First-principles data

According to r²SCAN, Ga2Ni2ScLa (10-10) [P-3m1, No. 164] (14.7 Å film) (remark: doubtful: the cells may differ in a second way, such as a distortion that only some of them made, so their differences needn't come from the stated change) has a work function of 3.6 eV.
According to HSE06, Cu8Au2Ge (1 0 0) [C2/m, No. 12] (12.6 Å film) has a calculated bandgap energy of 0.0 eV.